Compound; Symmetry; System; Functional; Remark; A_iso(²⁹Si) [MHz]; b(²⁹Si) (A∥ = a + 2b) [MHz]
diamond cubic Si; Fd-3m; Cr_i–B_Si, charge +1, spin 2, about Cs symmetry, nucleus: Si with 4 Si at 2.35 to 2.46 Å and 1 Cr at 2.47 Å, 2.47 Å from the atom with the most spin, mean of 2 alike; PBEsol on HSE06 geometries; the isotropic part lacks core polarization; 5.57; -1.43
β-Si3N4; -; C_i center, charge 0, spin 1, about Cs symmetry, nucleus: Si with 4 N at 1.73 to 1.74 Å, 5.25 Å from the atom with the most spin; hybrid DFT (HSE06); the isotropic part lacks core polarization; -4.12; -0.32
4H-SiC; P6_3mc; W_Si center, 4H polytype, charge +1, spin 1/2, on the quasi-cubic site of Si, about Cs symmetry, nucleus: Si with 4 C at 1.87 to 1.91 Å, 3.06 Å from the atom with the most spin, mean of 2 alike; PBEsol on HSE06 geometries; the isotropic part lacks core polarization; -19.2; -0.87
α-quartz SiO2; P3_221; O_i–C_Si, charge +1, spin 1/2, about C1 symmetry, nucleus: Si with 4 O at 1.61 to 1.62 Å, 3.75 Å from the atom with the most spin; hybrid DFT (HSE06); the isotropic part lacks core polarization; -0.49; -0.29